Computed values

Crystal & Case & Theory & Remark & Result \\
\hline
slab model of the monoclinic HfO$_2$ (001) surface (P21/c, free-standing, 6 cation layers) & with 2 adsorbed NH$_3$ per face in a 26 Å² surface unit cell & PBEsol on r2SCAN+rVV10 geometries & not checked against measurements; sensitive to the arrangement of H & abs. face-to-face vacuum-level offset 0.00 eV \\
nonpolar o-phase (Pbcn) ZrO$_2$ (100) film with 6 layers of metal ions and vacuum on both sides & 1 adsorbed H$_2$O per face per 29 Å² surface unit cell, indices based on a 5.0 × 5.6 × 5.2 Å unit cell & r2SCAN+rVV10 & not checked against measurements; the Pbcn crystal isn't quite a minimum; sensitive to the arrangement of H & abs. face-to-face vacuum-level offset 0.00 eV; ionisation potential shift relative to the clean slab (measured from the bulk valence band maximum, averaged over the two faces) -0.93 eV \\
unsupported (101) nanosheet comprising 5 cationic layers of t-Hf$_{0.5}$Zr$_{0.5}$O$_2$ (P42/nmc) & indices based on a 3.6 × 3.6 × 5.2 Å unit cell, layered Hf/Zr ordering, 3 adsorbed HCl per face, 45 Å² surface cell & r2SCAN+rVV10 & not checked against measurements; it may have no barrier to the lower form; sensitive to the arrangement of H; only metastable & abs. face-to-face vacuum-level offset 0.37 eV; ionisation potential shift relative to the clean slab (measured from the bulk valence band maximum, averaged over the two faces) 1.09 eV \\
free-standing TiO$_2$ in the rutile structure (P42/mnm, (101) slab, thickness = 6 cation layers) & double-sided adsorption, 1 H$_2$O per side per (2×1) cell of 50 Å² & PBEsol on r2SCAN+rVV10 geometries & not checked against measurements; sensitive to the arrangement of H & abs. face-to-face vacuum-level offset 0.00 eV \\
cubic MgO (110) slab model (rock salt, Fm-3m, 10 cation layers, no substrate) & 2×2 slab, 2 NH replacing as many O per surface per 50 Å² cell & r2SCAN+rVV10 & not checked against measurements; sensitive to the arrangement of H & abs. face-to-face vacuum-level offset 0.21 eV; ionisation potential shift relative to the clean slab (measured from the bulk valence band maximum, averaged over the two faces) 0.17 eV \\
unsupported (010) thin film of β-phase (C2/m) Ga$_2$O$_3$ with a thickness of 10 cation layers & 4 adsorbed H$_2$O per face per 69 Å² surface unit cell, indices based on a 12.2 × 3.0 × 5.8 Å unit cell & r2SCAN on r2SCAN+rVV10 geometries & not checked against measurements; sensitive to the arrangement of H & abs. face-to-face vacuum-level offset 0.00 eV \\